Calculated properties

a-Si42.86N57.14 / r²SCAN+rVV10 (remark: a learned potential made the glass) / mass density: 3.07 g cm⁻³
amorphous 57.3Al2O3–29.1SiO2–13.7La2O3 (mol%) / r²SCAN+rVV10 (remark: a learned potential made the glass) / ρ: 3.680 g cm⁻³ / elastic modulus (E): 111.126 GPa / cation coordination number (mean): 4.831 / avg. bond length: 1.955 Å / formation energy: -3.282 eV per atom
amorphous Si59B29Al7Ba5 oxide / r²SCAN+rVV10 (remark: a learned potential made the glass) / ρ: 2.354 g cm⁻³ / elastic modulus (E): 46.503 GPa / cation coordination number (mean): 3.889 / avg. bond length: 1.693 Å / formation energy: -2.889 eV per atom
amorphous 46In2O3–46.7SnO2–7.3MgO (mol%) / r²SCAN+rVV10 (remark: a learned potential made the glass) / ρ: 6.624 g cm⁻³ / elastic modulus (E): 113.117 GPa / cation coordination number (mean): 5.655 / avg. bond length: 2.124 Å / formation energy: -1.825 eV per atom
amorphous InGaO3 / r²SCAN+rVV10 (remark: a learned potential made the glass) / ρ: 6.09 g cm⁻³
amorphous 78.2ZrO2–11.7Y2O3–10.1HfO2 (mol%) / r²SCAN+rVV10 (remark: a learned potential made the glass) / ρ: 5.80 g cm⁻³
amorphous Al64Si29La7 oxynitride with 22% N / r²SCAN+rVV10 (remark: a learned potential made the glass) / ρ: 3.312 g cm⁻³ / elastic modulus (E): 147.432 GPa / cation coordination number (mean): 4.461 / avg. bond length: 1.871 Å / formation energy: -2.720 eV per atom
amorphous 80.7HfO2–10.5Al2O3–8.8TiO2 (mol%) / r²SCAN+rVV10 (remark: a learned potential made the glass) / ρ: 8.110 g cm⁻³ / elastic modulus (E): 137.564 GPa / cation coordination number (mean): 5.922 / avg. bond length: 2.046 Å / formation energy: -3.598 eV per atom
amorphous 75HfO2–25Ta2O5 (mol%) / r²SCAN+rVV10 (remark: a learned potential made the glass) / ρ: 8.631 g cm⁻³ / elastic modulus (E): 129.920 GPa / cation coordination number (mean): 6.138 / avg. bond length: 2.062 Å / formation energy: -3.425 eV per atom
amorphous 58ZnO–30SiO2–12WO3 (mol%) / r²SCAN+rVV10 (remark: a learned potential made the glass) / ρ: 4.64 g cm⁻³
a-Ge16Te42Se29S13 / r²SCAN+rVV10 (remark: a learned potential made the glass) / ρ: 4.70 g cm⁻³
Fe73B22Mo5 metallic glass / r2SCAN (remark: a learned potential made the glass) / ρ: 7.47 g cm⁻³
amorphous 62.1SiO2–22.8B2O3–15.2Al2O3 (mol%) / r²SCAN+rVV10 (remark: a learned potential made the glass) / ρ: 2.245 g cm⁻³ / elastic modulus (E): 59.137 GPa / cation coordination number (mean): 3.706 / avg. bond length: 1.586 Å / formation energy: -2.850 eV per atom
Fe81B10Co9 metallic glass / r2SCAN (remark: a learned potential made the glass) / ρ: 7.57 g cm⁻³
amorphous 96.9SiO2–3.1Sc2O3 (mol%) / a learned potential / ρ: 2.231 g cm⁻³ / number density: 65.833 atoms/nm³ / mean coordination number (CN) of cations: 4.048
a-Ge27Si8Se47.5Te17.6 / a learned potential / ρ: 4.242 g cm⁻³ / number density: 31.262 atoms/nm³ / average coordination number: 2.713
amorphous 59.2SiO2–24.6Y2O3–16.2Al2O3 (mol%) / a learned potential / ρ: 3.505 g cm⁻³ / number density: 74.782 atoms/nm³ / mean coordination number (CN) of cations: 4.974
amorphous Si62Y38 oxide / r²SCAN+rVV10 (remark: a learned potential made the glass) / ρ: 3.53 g cm⁻³
Fe89Ta11 metallic glass / r2SCAN (remark: a learned potential made the glass; some cells are partly ordered) / ρ: 9.11 g cm⁻³
amorphous B55Ge23P22 oxide / r²SCAN+rVV10 (remark: a learned potential made the glass) / ρ: 2.586 g cm⁻³ / elastic modulus (E): 40.330 GPa / cation coordination number (mean): 3.615 / avg. bond length: 1.521 Å / formation energy: -2.251 eV per atom
amorphous Fe65P20Hf15 / r2SCAN (remark: a learned potential made the glass) / ρ: 8.751 g cm⁻³ / average coordination number: 12.09 / avg. bond length: 2.645 Å / formation energy: -0.266 eV per atom
a-Ge32As14Se54 / r²SCAN+rVV10 (remark: a learned potential made the glass) / ρ: 4.450 g cm⁻³ / elastic modulus (E): 21.106 GPa / average coordination number: 2.763 / avg. bond length: 2.421 Å / formation energy: -0.132 eV per atom
amorphous As8Se92 / r²SCAN+rVV10 (remark: a learned potential made the glass) / ρ: 4.208 g cm⁻³ / elastic modulus (E): 11.458 GPa / average coordination number: 2.080 / avg. bond length: 2.371 Å / formation energy: 0.068 eV per atom
amorphous Sn64Ga20Si16 oxide / r²SCAN+rVV10 (remark: a learned potential made the glass) / ρ: 5.61 g cm⁻³
amorphous Al62Si31Ta7 oxide / a learned potential / ρ: 3.077 g cm⁻³ / number density: 76.853 atoms/nm³ / mean coordination number (CN) of cations: 4.333
amorphous Ge34Se50Te16 / r²SCAN+rVV10 (remark: a learned potential made the glass) / ρ: 4.55 g cm⁻³
amorphous Zn70Si16In14 oxide / r²SCAN+rVV10 (remark: a learned potential made the glass) / ρ: 5.197 g cm⁻³ / elastic modulus (E): 92.765 GPa / cation coordination number (mean): 4.351 / avg. bond length: 1.963 Å / formation energy: -1.888 eV per atom
amorphous 57ZnO–18.3HfO2–17.2SnO2–7.5In2O3 (mol%) / r²SCAN+rVV10 (remark: a learned potential made the glass) / ρ: 6.96 g cm⁻³
amorphous 68.4HfO2–23Lu2O3–8.6Al2O3 (mol%) / r²SCAN+rVV10 (remark: a learned potential made the glass) / ρ: 8.724 g cm⁻³ / elastic modulus (E): 142.345 GPa / cation coordination number (mean): 6.027 / avg. bond length: 2.119 Å / formation energy: -3.697 eV per atom
amorphous 61.3Nb2O5–38.7TiO2 (mol%) / r²SCAN+rVV10 (remark: a learned potential made the glass) / ρ: 4.25 g cm⁻³
amorphous 65TiO2–35HfO2 (mol%) / r²SCAN+rVV10 (remark: a learned potential made the glass) / ρ: 6.01 g cm⁻³
a-As17Se83 / r²SCAN+rVV10 (remark: a learned potential made the glass) / ρ: 4.29 g cm⁻³